RPBE run on platinum silicide (F-43m), under 12 GPa finished: density of states within about 0.2 eV of the Fermi level = 0.394 states/eV per atom, mean Fermi velocity = 9.696 10⁵ m/s
DFT (r2SCAN) run on La2RuScO6 (I4/m) finished: density of states within about 0.2 eV of the Fermi level = 0.127 states/eV per atom, spin polarisation near the Fermi level = -99.56 %, largest spin moment on one atom = 0.816 μB
vdW-DF run on A15 Zr3Au finished: density of states within about 0.2 eV of the Fermi level = 1.091 states/eV per atom
DFT (r2SCAN) run on SmPd2Ga2 (I4/mmm) finished: density of states within about 0.2 eV of the Fermi level = 1.412 states/eV per atom, spin polarisation near the Fermi level = 58.59 %, largest spin moment on one atom = 5.323 μB
DFT-PBE run on tantalum nitride (P63/mmc), (11-20) biaxial strain, ε = -0.5% finished: density of states within about 0.2 eV of the Fermi level = 0.169 states/eV per atom, mean Fermi velocity = 4.198 10⁵ m/s, energy relative to the unstrained cell = 1.188 meV/atom, mean in-plane stress, positive in tension = -3.400 GPa
rSCAN run on Hf2Zr2NbN5 (I4/mmm), under 5 GPa finished: density of states within about 0.2 eV of the Fermi level = 0.293 states/eV per atom
r2SCAN+rVV10 run on VNbCB (R3m), uniaxially strained by +3% along [0001] finished: density of states within about 0.2 eV of the Fermi level = 0.468 states/eV per atom, mean Fermi velocity = 3.876 10⁵ m/s, energy relative to the unstrained cell = 10.75 meV/atom, uniaxial stress, positive in tension = 11.01 GPa
DFT-PBE run on Pb4SiGe5 (Imm2) finished: density of states within about 0.2 eV of the Fermi level = 0.167 states/eV per atom
DFT-PBE run on MgHfZr2 (Pmm2), under 8 GPa finished: density of states within about 0.2 eV of the Fermi level = 1.034 states/eV per atom, mean Fermi velocity = 2.212 10⁵ m/s
DFT (r2SCAN) run on TaNbN (Cm), +0.8% uniaxial strain along [100] finished: density of states within about 0.2 eV of the Fermi level = 0.344 states/eV per atom, energy relative to the unstrained cell = 0.891 meV/atom, uniaxial stress, positive in tension = 2.870 GPa
DFT-PBEsol run on aluminum antimonide (Pmmn), (100) biaxial strain, ε = +0.8% finished: density of states within about 0.2 eV of the Fermi level = 0.484 states/eV per atom, mean Fermi velocity = 7.410 10⁵ m/s, energy relative to the unstrained cell = 1.077 meV/atom, mean in-plane stress, positive in tension = 0.716 GPa
r2SCAN+rVV10 run on ReSeTe (P-3m1) finished: density of states within about 0.2 eV of the Fermi level = 0.449 states/eV per atom, spin polarisation near the Fermi level = 73.84 %, largest spin moment on one atom = 1.040 μB
DFT (r2SCAN) run on Sn2Si3C2Ge3 (R3m), (0001) biaxial strain, ε = +2.4% finished: density of states within about 0.2 eV of the Fermi level = 0.086 states/eV per atom
DFT-PBE run on L10 TiGa, (001) biaxial strain, ε = +1.2% finished: density of states within about 0.2 eV of the Fermi level = 0.762 states/eV per atom, mean Fermi velocity = 4.042 10⁵ m/s, energy relative to the unstrained cell = 2.027 meV/atom, mean in-plane stress, positive in tension = 1.978 GPa
DFT-PBE run on AuCu3-type LuGa3, uniaxially strained by +3% along [111] finished: density of states within about 0.2 eV of the Fermi level = 0.383 states/eV per atom, mean Fermi velocity = 7.767 10⁵ m/s, energy relative to the unstrained cell = 5.882 meV/atom, uniaxial stress, positive in tension = 2.896 GPa
DFT-PBEsol run on GaAl7 (P4/mmm) (remark: doubtful) finished: density of states within about 0.2 eV of the Fermi level = 0.372 states/eV per atom